When the (10-1) surface of Ca2SbN3 (C2/m) is calculated with r2SCAN+rVV10, the E<sub>vac</sub> − E<sub>VBM</sub> is 3.9 eV.
We ran DFT-r2SCAN on AgV<sub>2</sub>F<sub>7</sub> (P-1, No. 2) and found that its G is 27 GPa and its Young's modulus is 70 GPa.